Q: What does transition-state theory on r²SCAN+rVV10 give for the reaction O-H* + SiMe4 → O-SiMe3* + CH4 (first ligand exchange) on a-SiO2 (4.1 OH/nm²) (1.45 nm² cell) (remark: this method missed its lab check on barriers; one patch of a glass that a learned potential made; the reference surface relaxed to a lower form)?
A: The log10 of the rate of crossing the barrier in s⁻¹ (from the gas at 1 Torr, per free site, 100 °C) is -11.8, the log10 of the rate of crossing the barrier in s⁻¹ (from the gas at 1 Torr, per free site, 200 °C) is -8.9, the log10 of the rate of crossing the barrier in s⁻¹ (from the gas at 1 Torr, per free site, 300 °C) is -7.0, the log10 of the rate of crossing the barrier in s⁻¹ (from the gas at 1 Torr, per free site, 400 °C) is -5.6, the log10 of the rate constant of crossing the barrier in s⁻¹ (from the adsorbed state, 100 °C) is -7.6 and the log10 of the rate constant of crossing the barrier in s⁻¹ (from the adsorbed state, 200 °C) is -3.2.